Computed values

crystal, symmetry, system, functional, remark, result, lab value
Ir8Ni3, "C2/m, no. 12", -, MS0, -, calculated band gap 0.00 eV, -
SrLa2, P-3m1, -, HSE12s, -, calculated band gap 0.00 eV, -
Sr3In4Al2, "C2/m, no. 12", -, DFT (PBEsol), -, density of states within about 0.2 eV of the Fermi level 0.420 states/eV per atom; shear modulus (Hill average) 26.89 GPa; Young's modulus (Hill average) 65.74 GPa; Poisson's ratio (Hill average) 0.223; longitudinal speed of sound in a polycrystal 3.838 km/s; transverse speed of sound in a polycrystal 2.293 km/s, -
LiBaP(11-20) slab, "P-6m2, no. 187", 4.4 Å thick, DFT (PBEsol), -, surface energy 0.54 J/m², -
WRhPt14, "P4/mmm, no. 123", "neutral Rh-on-Pt antisite (site 5 of 5), 32-atom supercell", DFT (r2SCAN), -, density of states within about 0.4 eV of the Fermi level 1.170 states/eV per atom, -
NbAu3, "P4/mmm, no. 123", "Zn-for-Au substitution (next to 8 Au and 4 Nb), sublattice concentration 1/24", PET-OMAD-S (machine-learned potential), -, substitution energy -0.07 eV, -
SrFe2P2(1 0 1) slab, "I4/mmm, no. 139", 3.6 Å thick, DFT-LDA, -, calculated band gap 0.00 eV, "bulk SrFe2P2 (I4/mmm): band gap = 0 eV (a metal, no gap)"
Ca2Mg4Zn, R-3m, -, PET-MAD-S 1.6 (machine-learned potential), -, volume 25.5 Å³ per atom, -
Zr5Zn, "P4/mmm, no. 123", "In-for-Zn substitution, 11.1% In doping", DFT (r2SCAN), -, lattice constant a 3.250 Å; lattice constant c 12.48 Å; mean distance from the doped site to its 12 nearest neighbours 3.083 Å; change in volume per atom 0.740 %, -
hcp indium metal, -, -, HSE03, -, density of states within about 0.4 eV of the Fermi level 0.440 states/eV per atom, -
WMo5N3, P3m1, "neutral W vacancy, 36-atom cell", hybrid DFT (HSE06), -, density of states within about 0.4 eV of the Fermi level 0.405 states/eV per atom, -
melilite-type distrontium zinc disilicate, -, "Bi-for-Si substitution, sublattice concentration 1/8", DFT (r2SCAN), -, calculated widest gap near the Fermi level 2.710 eV; calculated gap between filled and empty levels 1.151 eV, -
Sr2In3Bi2, C2/m, -, optB88-vdW, -, calculated band gap 0.00 eV, -
AgInSn3, "C2/m, no. 12", -, DFT (r2SCAN), -, energy of formation 0.15 eV per atom, -
ferrous selenate, "Pmn2_1, no. 31", "N-for-O substitution (site 1 of 3), 12.5% N doping", DFT (r2SCAN), not the ground state, lattice constant a 5.957 Å; lattice constant b 5.042 Å; lattice constant c 4.726 Å; mean distance from the doped site to its nearest neighbour 1.641 Å; change in volume per atom -1.334 %, -
In4TeSe2S, "Pm, no. 6", -, rev-vdW-DF2, doubtful: the gap is so narrow that the bands may be inverted, mean electron mass 0.07 electron masses, -